First-principles data

[ωB97M-V//PBE0-D3(BJ)] the gas-phase reaction IrI3 + NH3 → IrI2(NH2) + HI (remark: not checked against measurements; unsure, as CCSD(T) disagrees; a ground state's spin is unsure; the products need a change of spin; the barrier from the reactants' complex may be much higher): H_TS − ΣH(separated reactants) at 298 K, one step = 46.9 kJ mol⁻¹, ΔG^‡ at 298 K, 1 bar for one step, referenced to isolated reactants = 91 kJ mol⁻¹, ΔG^‡ at 500 K, 1 bar for one step, referenced to isolated reactants = 120 kJ mol⁻¹, ΔG^‡ at 700 K, 1 bar for one step, referenced to isolated reactants = 149 kJ mol⁻¹
[r²SCAN] melt-quenched amorphous InGaZnO4 (quench rate 270 K/ps), Zn atom (bonded to 4 O; 2.49 Å from the defect) at interstitial H (charge +1; as a hydroxyl; nearest metals Ga at 2.5 Å, Zn at 2.5 Å, Ga at 2.7 Å, Ga at 3.4 Å and In at 3.4 Å) (remark: not checked against measurements; a learned potential made the glass; without the cell's charged background, about 0.2 eV higher per unit of positive charge; with the core hole its sign may differ): initial-state chemical shift of the Zn 1s binding energy from its mean in the defect-free film = -0.08 eV, initial-state chemical shift of the Zn 1s XPS binding energy from the same atom's defect-free value = 0.45 eV
[ωB97X-D3(BJ)] gaseous SiMe2(CF3), name: dimethyl(trifluoromethyl)silicon: zero-point energy correction = 2.401 eV
[r2SCAN+rVV10] N2H4 adsorbed on hydroxylated α-Al2O3(0001), with 15.3 bridging OH per nm², coverage 0.73 per nm², intact (remark: not checked against measurements): adsorption energy, negative when adsorption is favourable = -0.68 eV
[r2SCAN+rVV10//rev-vdW-DF2] MoOCl4 adsorbed on the Mo(321) surface (remark: the same calculation in rev-vdW-DF2 missed its lab check on binding energies): ΔG_ads (harmonic approximation, 200 °C, 10 Pa) = -6.21 eV, ΔG_ads (harmonic approximation, 300 °C, 10 Pa) = -5.93 eV, ΔG_ads (harmonic approximation, 400 °C, 10 Pa) = -5.65 eV
[transition-state theory on rev-vdW-DF2//r2SCAN+rVV10] hydroxylated m-ZrO2(-111) with 4.5 bridging OH/nm², reaction Ru(chd)(CO)3 → RuC9H8O3* (in which its C bonds to the surface's O; Ru(chd)(CO)3 = tricarbonyl(1,3-cyclohexadiene)ruthenium), surface cell area 1.33 nm², p = 10 Pa (remark: this method missed its lab check on sticking probabilities; the product can fall back, so it assumes a further step that takes 1 s; with estimated vibrations): log10(r_net / s⁻¹) per site at 150 °C, competing reactions neglected = -14.2, log10(r_net / s⁻¹) per site at 250 °C, competing reactions neglected = -14.6, log10(r_net / s⁻¹) per site at 350 °C, competing reactions neglected = -14.9, log10(r_net / s⁻¹) per site at 450 °C, competing reactions neglected = -15.1
[r2SCAN+rVV10] anatase modification of TiO2, film with -3% equibiaxial strain in the (101) plane, C2/m symmetry, axes labeled as in undistorted anatase (remark: this method missed its lab check; r2SCAN+rVV10 missed a lab check of how strain shifts anatase's soft mode): ω_soft (E ∥ a) = 209 1/cm, frequency of the b-polarised soft phonon = 295 1/cm, soft-mode frequency along the c axis = 363 1/cm, soft-mode fraction of the ionic dielectric constant along a = 0.85, relative weight of the soft mode in the phonon part of the permittivity (E ∥ b) = 0.58, relative contribution of the soft mode to the lattice dielectric constant along c = 0.90
[r2SCAN+rVV10] clean Si0.5Ge0.5(001)-2×1, gain peak (mostly the Si-H stretch of SiH bonded to Ge and two Si) in the infrared difference spectrum (after less before, reacting groups only, field normal to the surface, 20 cm-1 line width) of the step AsH3(g) → AsH2* + H* (at the two atoms of one dimer (bare Si and bare Si)), cell covering 2.5 square nanometres (remark: the product may have lower forms): harmonic frequency = 2159 1/cm
[B2GP-PLYP-D3(BJ)//ωB97X-D3(BJ)] gas-phase dissociation WCl5(SMe) → WCl5 + SMe (remark: not checked against measurements): bond dissociation energy (BDE) at 0 K = 1.77 eV
[HSE06 on r2SCAN+rVV10 geometries] rocksalt-structured Al0.75Sc0.25N with substitutional Zr (12.5% of cation sites) and charge-compensating cation vacancies (4.17% of cation sites), zero pressure, one Al28Sc12Zr6N48 SQS (remark: the same calculation in r2SCAN+rVV10 missed its lab check): ΔE relative to wurtzite = 78.8 meV per formula unit
[r²SCAN] ZnTe (F-43m), Br on Te's site at the intrinsic stacking fault on (111), charge +1 (remark: not checked against measurements): dopant segregation energy at the site closest to the fault plane, taken from the side of the polar fault with the lower dopant energy, negative values meaning segregation is favored = -0.009 eV
[r2SCAN on r2SCAN+rVV10 geometries] bare (111)-oriented rhodium surface, F atom (bonded to C; one of 2 alike) of intact adsorbed CF2, surface concentration Γ = 1.01 nm⁻²: ground-state partial charge on F from Bader analysis = -0.67 e, Bader charge on F in the core-hole state, including the charge of the hole = 0.00 e, gain in QTAIM electron population of the adsorbate due to the core hole (exaggerates the charge transfer) = 0.66